YBiO3(0001) surface in R-3, 9.8 Å thick; HSE06; surface energy 0.86 J/m2
Nb2IrPd(110) surface in P4/mmm, 7.9 Å thick; r²SCAN; surface energy 2.41 J/m2
CoNiSn4(11-20) surface in R-3m, 4.3 Å thick; r²SCAN; surface energy 0.89 J/m2
Y2Pd2Ga(101) surface in P4/mbm, 11.5 Å thick; HISS (remark: doubtful: it includes the strain energy of another functional's geometry); surface energy 1.23 J/m2
In2HfCl2Br4 in C2/m, (001) surface, 17.9 Å film; vdW-DF-cx (remark: doubtful: it includes the strain energy of another functional's geometry); surface energy 0.13 J/m2
Hf2Ni2Au(100) surface in P4/mbm, 6.9 Å thick; r²SCAN; surface energy 2.20 J/m2
RbAuCdS2(001) surface in Pcca, 7.0 Å thick; PET-MAD-S 1.6 (machine-learned potential); surface energy 0.48 J/m2
Zr2Zn3(110) surface in Fdd2, 7.7 Å thick; PET-OMAD-S (machine-learned potential); surface energy 1.79 J/m2
YbCr2Si2(100) surface in I4/mmm, 5.6 Å thick; PBEsol (remark: doubtful); surface energy 2.06 J/m2
Pt2Ni3Al5(110) surface in P4/mmm, 8.3 Å thick; optPBE-vdW (remark: doubtful: it includes the strain energy of another functional's geometry); surface energy 1.30 J/m2
PtNi5Al6 in Cmmm, (010) surface, 18.5 Å film; PET-OMat-S (machine-learned potential); surface energy 1.54 J/m2
YInSe3(100) surface in P21/m, 7.0 Å thick; r²SCAN; surface energy 0.21 J/m2